Crystal  Space group  Case  Functional  Remark  Result
LiAl2SbTe2(001) surface  I-4m2  -  r2SCAN+rVV10  -  specific surface energy 0.44 J m⁻²
BaZn2Al2N4(110) surface  P4/m  -  r2SCAN  -  specific surface energy 1.02 J m⁻²
Pr2SiO4Te  P21/c  -  r2SCAN  -  shear modulus μ 39 GPa; Young's modulus 100 GPa
Ca3MgTe4  Cmmm  -  r2SCAN  -  magnetic moment 0.00 μB/atom
Dy3GaO6  Cmc21  -  G0W0@r2SCAN  4f levels left out  minimum direct G0W0 band gap (r2SCAN starting point) 6.11 eV; E_g,dir − E_g (G0W0 on r2SCAN) 0.17 eV
CuAl2PN4  Pmc21  -  r2SCAN  -  shear modulus μ 119 GPa; Young's modulus 302 GPa
ZnAlPS  P3m1  -  HSEsol  -  V/N 19.8 Å³ per atom
AlGe2Se  P-3m1  (0001) surface  r2SCAN+rVV10  -  valence band maximum below the vacuum level 4.39 eV